First-principles data

Task: estimate the r2SCAN result for tetragonal Y2Rh2Pd in P4/mbm (remark: elastically unstable).
Answer: density 8.29 g/cm³

Task: estimate the r2SCAN result for La2RhCu3Sb4 in P-4m2.
Answer: reflectance (450 nm) 48 %, reflectance (550 nm) 51 %, reflectance (633 nm) 54 % and reflectance (650 nm) 55 %

Task: estimate the r2SCAN result for Zr4NiRu3 in Pmmm.
Answer: net moment 0.00 μB/atom

Q: What does r2SCAN give for tetragonal Sr5Mg4Ga4 in I4/m?
A: The energy of formation is -0.32 eV/atom.

Q: What does r2SCAN give for tetragonal NiCuGa4 in I4/mcm?
A: The elastic constant (C11) is 148 GPa, the elastic constant (C12) is 89.8 GPa, the elastic constant (C13) is 83.9 GPa, the elastic constant (C33) is 174 GPa, the elastic constant (C44) is 22.5 GPa and the elastic constant (C66) is 36.4 GPa.

Q: What does r2SCAN give for rock-salt TaC in Fm-3m?
A: The states at the Fermi level per eV per atom of its element (Ta 5d) is 0.43 and the states at the Fermi level per eV per atom of its element (C 2p) is 0.14.

Task: estimate the r2SCAN result for orthorhombic Y3ScSn2C in Immm.
Answer: mean Bader charge (Y) 1.67 e, mean Bader charge (Sc) 1.57 e, mean Bader charge (Sn) -2.15 e and mean Bader charge (C) -2.29 e

Task: estimate the r2SCAN+rVV10 result for Tl3PrTm2Se6 in C2/m.
Answer: electron mass (at 2° from a) 0.50 m_e, electron mass (along b) 0.72 m_e and electron mass (at 2° from the normal to the ab plane) 2.5 m_e

Task: estimate the r2SCAN result for Ba2PdZn6Al in R-3m.
Answer: reflectance (450 nm) 58 %, reflectance (550 nm) 61 %, reflectance (633 nm) 60 % and reflectance (650 nm) 62 %

Q: What does r2SCAN+rVV10 give for cubic AlNb4Te4Se4 in F-43m?
A: The net spin moment (with spin-orbit coupling) is 1.00 μB per formula unit.

Task: estimate the r2SCAN+rVV10 result for rhombohedral GdH2Br in R-3m.
Answer: distance to the next valence band of its spin 1.37 eV

Q: What does r2SCAN give for hexagonal TaFeB4 in P6/mmm?
A: The largest spin moment within a sphere is 2.76 μB.

Task: estimate the r2SCAN result for BaMgSn6 in P4/mmm.
Answer: volume 31.1 Å³/atom

Task: estimate the r2SCAN result for trigonal Cs3Hg2CdF9 in P-3m1.
Answer: bulk modulus 62 GPa

Q: What does r2SCAN give for rhombohedral ScPtAl4Ge2 in R-3m?
A: The mean Bader charge (Sc) is 1.59 e, the mean Bader charge (Pt) is -4.53 e, the mean Bader charge (Al) is 1.92 e and the mean Bader charge (Ge) is -2.36 e.

Q: What does r2SCAN give for orthorhombic Pt2Ga in Pnma?
A: The colour CIELAB (L*) is 81, the colour CIELAB (a*) is 1, the colour CIELAB (b*) is 6 and the colour CIELAB (C*) is 7.

Q: What does r2SCAN give for Mn5SiP2 in Immm?
A: The energy of formation is -0.39 eV/atom.

Task: estimate the r2SCAN shifted to the HSE06 gap result for orthorhombic potassium yttrium borohydride (KY(BH4)4) in Cmcm.
Answer: refractive index at long wavelengths 1.55, electronic permittivity 2.39, refractive index at 589 nm 1.56, birefringence at long wavelengths 0.011, birefringence at 589 nm 0.012 and Abbe number 43

Q: What does r2SCAN+rVV10 give for LiAgCu2Br4 in I-42m?
A: The electron density of states mass is 0.27 m_e, the effective density of conduction states at 300 K is 3.6e+18 per cm³, the distance to the next conduction band is 2.17 eV, the hole mass is 2.1 m_e, the hole density of states mass is 4.4 m_e and the effective density of valence states at 300 K is 2.3e+20 per cm³.

Q: What does r2SCAN+U give for orthorhombic Rb2Pu2Br7 in Cmmm?
A: The spin polarisation of current is 100 %.

Q: What does HSE06 give for monoclinic Na2NiPd2O6 in C2/m?
A: The computed least direct gap is 2.75 eV.

Task: estimate the r2SCAN result for monoclinic SrSc2Si3O10 in P21/m.
Answer: elastic constant (C46) 21.9 GPa

Q: What does r2SCAN give for cubic Ba2InRuO6 in Fm-3m?
A: The mean Bader charge (Ba) is 1.59 e, the mean Bader charge (In) is 2.01 e, the mean Bader charge (Ru) is 2.12 e and the mean Bader charge (O) is -1.22 e.

Task: estimate the r2SCAN+rVV10 result for orthorhombic LiBaCeTe3 in Cmcm.
Answer: electron density of states mass 0.62 m_e, effective density of conduction states at 300 K 1.2e+19 per cm³, distance to the next conduction band of its spin 0.18 eV, hole density of states mass 30 m_e, effective density of valence states at 300 K 4.2e+21 per cm³ and distance to the next valence band of its spin 0.00 eV